First-principles data

- SSe$_{3}$Zn$_{4}$ (11$\bar{2}$0) surface (space group P3m1, No. 156), 7.9 Å slab: GGA-PBEsol E$_{vac}$ − E$_{CBM}$ 3.64 eV
- MoO$_{8}$VW$_{2}$ (010) surface (space group Cmm2, No. 35), 6.8 Å slab: PBEsol+DMFT (remark: doubtful: the result may owe much to the strain of another method's geometry) largest long-lived d-shell local moment in the paramagnetic state 1.818 Bohr magnetons, largest instantaneous d-shell moment m$_{inst}$ 2.331 Bohr magnetons
- CaZn2Bi2 (space group P-3m1), (10-11) surface, 7.0 Å film: r2SCAN meta-GGA mean nearest-neighbour distance 2.814 Å, film thickness t from the outermost nuclear positions 4.123 Å, shortest interatomic distance d$_{min}$ 2.665 Å
- rhombohedral Zn4SSeTe2 (space group No. 160), substitutional I impurity at the Se site (site 2 of 2), 1 in 6: MACE-MPA-0 (machine-learned potential) ΔE$_{sub}$ 0.74 eV
- AlO$_{3}$Sn (space group P$\bar{3}$1m, No. 162), substitutional Cd impurity at the Al site (CdAl), substituted fraction x = 1/6: DD-r²SCANH computed largest gap near E$_{F}$ 3.028 eV, computed HOMO-LUMO gap 0.000 eV, net spin magnetic moment per cell 1 Bohr magnetons, largest on-site spin moment 0.124 Bohr magnetons
- GePb$_{4}$Te$_{5}$ (space group C2/m, No. 12), neutral Pb vacancy (VPb) (site 2 of 2), 30-atom supercell, elemental reference states: BLYP (remark: doubtful: it includes the strain energy of another functional's geometry) E$_{form}$ 1.42 eV
- NiPdTaTe$_{3}$ (space group P2$_{1}$/m, No. 11), free-standing 2D crystal, number of layers: 2: N12 vacuum work function 4.25 eV
- AgAu$_{2}$Mg$_{4}$Rh (space group R$\bar{3}$m, No. 166), neutral Mg vacancy (VMg) (next to 1 Ag, 4 Au, 6 Mg and 3 Rh), 32-atom supercell: BEEF-vdW N(E) within ~0.4 eV of E$_{F}$ 0.354 states/eV per atom